| compound | symmetry | functional | RPA-corrected average energy of a set of vacancies [eV] |
|---|---|---|---|
| Ni$_{5}$Pt | Cmmm | r2SCAN with the RPA's correction | 1.24 |
| ThSi2-type yttrium disilicide | - | r2SCAN with the RPA's correction | -0.01 |
| SrPd$_{2}$Pt$_{3}$ | P6/mmm | r2SCAN with the RPA's correction | 1.82 |
| Sc5Si3 | P63/mcm | r2SCAN with the RPA's correction | 2.12 |
| SrPt$_{5}$ | P6/mmm | r2SCAN with the RPA's correction | 1.37 |
| NiAs-type manganese monoantimonide | P6$_{3}$/mmc | r2SCAN with the RPA's correction | 1.42 |
| B82-Zr$_{2}$Al | - | r2SCAN with the RPA's correction | 2.23 |
| KPt$_{5}$ | P6/mmm | r2SCAN with the RPA's correction | 1.27 |
| ScAu | Pm-3m | r2SCAN with the RPA's correction | 1.36 |
| WMo | Fd-3m | r2SCAN with the RPA's correction | 3.64 |
| LaPt$_{5}$ | P6/mmm | r2SCAN with the RPA's correction | 1.37 |
| Mn$_{2}$VAl | Fm$\bar{3}$m | r2SCAN with the RPA's correction | 2.11 |
| YPt5Si | P4/mmm | r2SCAN with the RPA's correction | 1.73 |